r²SCAN with HSE06 band edges predicts that N vacancy in GaAlN2 (space group Pmc21) (site 2b at 0.5 0.34 0.87, in the growth that favours it most) (remark: further charges may be stable) has an E_form at the VBM (q = +3) of -1.19 eV, an E_form at the VBM (q = +2) of -0.55 eV, an E_form at the VBM (q = +1) of 0.14 eV, an E_form at the VBM (q = 0) of 3.84 eV, an E_form at the VBM (q = -1) of 8.03 eV and an E_form at the VBM (q = -2) of 12.87 eV.
r²SCAN+rVV10 gives the (10-11) surface of KPrS2 (space group R-3m) (ending in half a plane of K over S, from the bulk band edges) (remark: 4f levels left out) an E_vac − E_VBM of 4.9 eV.
r²SCAN+rVV10 predicts that the (1-10) facet of La(H2PO2)3·H2O (space group P-1, No. 2) (H termination above H2O, PO, 2 H, O, PO, H, LaP and 2 O) has an azimuthally averaged tensile surface stress of 0.2 N/m.
hybrid DFT (HSE06) predicts that the (110) surface of GeSi7 (space group P-43m) (ending in 4 Si over GeSi3, from the bulk band edges) has an E_vac − E_CBM of 4.5 eV.
hybrid DFT (HSE06) predicts that the (10-10) facet of lanthanum indate (space group P63/mmc, No. 194) (InO2 termination above La2O2, from the bulk band edges) has an E_vac − E_VBM of 6.5 eV.
hybrid DFT (HSE06) predicts that a boron-on-silicon antisite defect (B(Si)) in okayamalite (Ca2SiB2O7) (remark: further charges may be stable) has a donor level (+/0) above Ev of 0.55 eV, a donor level (+/0) below Ec of 7.17 eV, an acceptor level (0/-) above Ev of 0.97 eV and an acceptor level (0/-) below Ec of 6.75 eV.
DD-RSH-CAM gives a substitutional indium impurity at the silicon site (In(Si)) in beta-silicon nitride (remark: further charges may be stable) an acceptor level (0/-) above Ev of 1.44 eV and an acceptor level (0/-) below Ec of 5.48 eV.
DFT (r2SCAN) gives the (110) facet of Ag2HgSiS4 (space group Pmn21, No. 31) (Hg termination above S) an azimuthally averaged tensile surface stress of 0.0 N/m.